First-principles data

| Compound | System | Method | Remark | Valence band edge E$_{v}$ relative to the vacuum above the top surface [eV] | CBM energy referenced to the top-surface vacuum level [eV] |
|---|---|---|---|---|---|
| van der Waals heterostructure of monolayer GaSe on polar monolayer Ga$_{2}$Se$_{3}$ (α-In$_{2}$Se$_{3}$ structure) | 1×1 on 1×1 cells, the polar layer strained to fit, the polar layer's dipole towards GaSe, which lies on its fourfold side | optB86b-vdW | not checked against measurements | -4.968 | -4.190 |